| Formula | Method | Remark | Relative energy vs. the P31c polymorph [meV/atom] |
|---|---|---|---|
| gamma-trigermanium tetranitride | DFT-PBE | - | 107.0 |
| β-trisilicon tetranitride | DFT-PBE | doubtful: it includes the strain energy of another functional's geometry | -0.03 |